DFT results

With r2SCAN+rVV10, we obtain for SmBiS3 (space group P2_1/m) (remark: 4f moments left out) a net magnetization of 0.0 μB per atom. With r2SCAN+U, we obtain for Ni4Ta2O9 (space group P-3c1) a net magnetization of 0.0 μB per atom. Calculations on Sc6IrSb2 (space group P-62m) with r2SCAN+rVV10 (remark: the magnetic order is undecided) yield a net magnetization of 0.3 μB per atom. Calculations on Li8TaNb7O24 (space group R3) with HSE yield a net magnetization of 0.0 μB per atom. Calculations on Co24Ni5 (space group I-43m) with r²SCAN yield a net magnetization of 1.6 μB per atom. Calculations on MgAl2O4 spinel (space group Fd-3m) with r²SCAN yield a net magnetization of 0.0 μB per atom. Calculations on NdSc3Zr4O14 (space group R-3m) with r²SCAN (remark: 4f moments left out) yield a net magnetization of 0.0 μB per atom. Calculations on Hf3ZnO (space group Cmcm) with r2SCAN+rVV10 yield a net magnetization of 0.0 μB per atom.